Computed values

Si dangling bond (backed by three Si) with added SH near the interface of HfO2 on Si(001), 0.6 Å below the upper HfO2/Si(001) interface (interface 1), in the Si; HSE06 (remark: one site in one model; the site was built around H, so may be tight; a lower structure may be missing; not checked against measurements); binding energy (positive if bound) relative to a free SH radical (charge 0 before and after) 2.13 eV; binding energy (positive if bound) relative to a free SH radical (Fermi level at mid-gap of Si) 2.13 eV; binding energy (positive if bound) relative to a free SH radical (Fermi level at the CBM of Si) 1.86 eV